| crystal | space group | case | experimental value | method | remark | result |
|---|---|---|---|---|---|---|
| Cd2MgS3 | Pmn21 | Sb replacing S (Sb_S) (next to 4 Cd), Sb doping level: 8.33% | - | PBE | - | theoretical widest gap near the Fermi level 0.695 eV; theoretical gap between filled and empty levels 0.000 eV |
| TiZrO4 | I-4m2 | Ta replacing Ti (Ta_Ti), -1% (001) epitaxial strain, dopant fraction 1/5 | - | LDA | - | lattice constant a 3.822 Å; lattice constant c 10.28 Å; mean distance from the doped site to its 6 nearest neighbours 1.973 Å; change in volume per atom 1.073 % |
| W2TaSi6 | C2/m | - | - | PET-OMat-S (machine-learned potential) | - | shear modulus (Hill average) 151.1 GPa; Young's modulus (Hill average) 362.7 GPa; Poisson's ratio (Hill average) 0.201; longitudinal speed of sound in a polycrystal 6.539 km/s; transverse speed of sound in a polycrystal 4.002 km/s; elastic Debye temperature 545.4 K |
| anti-NiAs-type NbN(10-10) surface | - | 10.2 Å thin film | NbN (phase not stated): work function = 3.92 eV | PBE | - | work function 3.68 eV |
| MoS2 | - | W replacing Mo (W_Mo) in a sheet, 1 in every 12 substituted | - | PBEsol | - | substitution energy 0.18 eV |
| HfSnO4 | P21/m | - | - | PBE | doubtful: it includes the strain energy of another functional's geometry | formation energy -2.43 eV/atom |
| Al4InSb5 | Cm | neutral vacancy on the Al sublattice (V_Al) (site 1 of 4), supercell size: 30 atoms, reference: pure elements | - | PBEsol | - | formation energy 2.31 eV |
| K3RbSe2Br6Cl6 | R3m | - | - | r2SCAN+D3(BJ) | - | formation energy -1.28 eV/atom |
| β-FeB(001) surface | Pnma | 5.9 Å thin film | - | PBE | - | density of states within about 0.2 eV of the Fermi level 0.607 states/eV per atom; spin polarisation near the Fermi level -48.74 %; largest spin moment on one atom 1.960 μB |
| Al3GaSc2N6(100) surface | C2/m | 9.1 Å thin film | - | PBE | - | mean distance to the nearest neighbour 1.975 Å; distance between the film's outermost nuclei 7.627 Å; shortest distance between two atoms 1.897 Å |
| MoWN(100) surface | I-4m2 | 4.2 Å thin film | - | MACE-MPA-0 (machine-learned potential) | - | surface energy 1.95 J/m2 |
| vacancy-ordered double perovskite Rb2SnBr6 | Fm-3m | (111) surface, 18.4 Å film | - | PBEsol | - | electron affinity 4.99 eV |
| SiGe(11-20) surface | P-3m1 | slab thickness 5.9 Å, H-passivated | - | PBE | - | theoretical smallest direct gap 2.207 eV |
| AlHf | - | slab cut parallel to the (11-20) plane, ca. 8 Å thick | - | PBE | - | lattice constant a 4.850 Å; lattice constant b 5.304 Å; mean distance to the nearest neighbour 2.849 Å; height between the outermost atoms 5.912 Å |
| Ta2BP | R-3m | (11-20) surface, 5.0 Å film | - | SevenNet-0 (machine-learned potential) | - | surface energy 2.56 J/m2 |
| TiHfN(100) surface | Pmn21 | 9.4 Å thin film | - | PBEsol | - | work function 3.29 eV |
| SnTiS4 | C2/m | 2D sheet, 1 layer thick | - | r2SCAN | - | ionization potential 6.66 eV |
| wurtzite MgO(11-20) surface | P63mc | 6.6 Å thin film | MgO (Fm-3m): electron affinity = 1 eV | HSE06+D3(BJ) | - | electron affinity 2.21 eV |
| Ge3As4 | P-43m | - | - | r2SCAN | - | longitudinal speed of sound in a polycrystal 4.421 km/s; transverse speed of sound in a polycrystal 2.600 km/s; elastic Debye temperature 300.4 K |
| Ge3C | R3m | (11-20) surface, 3.7 Å film | - | PBE | - | mean distance to the nearest neighbour 2.025 Å; distance between the film's outermost nuclei 3.047 Å; shortest distance between two atoms 1.869 Å |
| Ta3GeSi5(001) surface | C2 | 13.2 Å thin film | - | PBEsol | - | mean distance to the nearest neighbour 2.575 Å; distance between the film's outermost nuclei 11.29 Å; shortest distance between two atoms 2.531 Å |
| AlLaGe | - | slab cut parallel to the (110) plane, thickness ~8 Å, Sn replacing the outermost Al atoms | - | PBEsol | - | density of states within about 0.2 eV of the Fermi level 0.478 states/eV per atom |
| L10 GaMn(110) surface | P4/mmm | 7.7 Å thin film | - | PBE | - | density of states within about 0.2 eV of the Fermi level 0.826 states/eV per atom; largest spin moment on one atom 2.994 μB |
| AgCa | R-3m | - | - | r2SCAN | - | bulk modulus 40 GPa |